DFT results

Within r2SCAN+U, a neutral Cr vacancy in Cr2SiO4 (Fddd) (Cr-rich) is found to have a defect formation energy of 2.3 eV. A neutral scandium-site vacancy (VSc) in calcium scandium silicate (Ca₃Sc₂Si₃O₁₂) (Ia-3d) (scandium-rich environment) was studied in r²SCAN, where its defect formation energy equals 15.5 eV. A neutral oxygen-site vacancy (VO) in K2NiF4-type barium orthostannate (O-rich growth conditions, 4c site at fractional coordinates (0, 0.5, 0)) was studied in r²SCAN, where its defect formation energy equals 4.8 eV. Within r²SCAN, a neutral titanium-site vacancy (VTi) in K2NiF4-type strontium orthotitanate (titanium-rich environment) is found to have a defect formation energy of 14.5 eV. A neutral indium-site vacancy (VIn) in Ca₁₉In₈N₇ (Fm-3m) (indium-rich environment) was studied in r²SCAN, where its defect formation energy equals 2.3 eV. A neutral phosphorus-site vacancy (VP) in RuP₃O₉ (P-1) (2i, frac. coords. 0.24 0.31 0.23, μ_P at the P-rich limit) was studied in r²SCAN, where its defect formation energy equals 7.6 eV. A neutral Pt vacancy in Ti3Pt (Pm-3n) (Pt-rich) was studied in r²SCAN, where its defect formation energy equals 5.7 eV. A neutral lanthanum-site vacancy (VLa) in La₃HfBi₅ (P6₃/mcm) (lanthanum-rich environment) was studied in r2SCAN+rVV10, where its defect formation energy equals 3.7 eV. A neutral lutetium-site vacancy (VLu) in LuCuO₃ (Pnma) (lutetium-rich environment) was studied in r²SCAN, where its defect formation energy equals 13.4 eV. Within r²SCAN, a neutral gadolinium-site vacancy (VGd) in gadolinium aluminate perovskite (Pnma) (gadolinium-rich environment) is found to have a defect formation energy of 13.6 eV. Within r²SCAN, a neutral Ga vacancy in Zr2Ga (I4/mcm) (Ga-rich) is found to have a defect formation energy of 2.7 eV. A neutral oxygen-site vacancy (VO) in thortveitite-type indium disilicate (under O-rich conditions, 8j site with fractional coordinates 0.23, 0.16, 0.22) was studied in r²SCAN, where its defect formation energy equals 5.4 eV.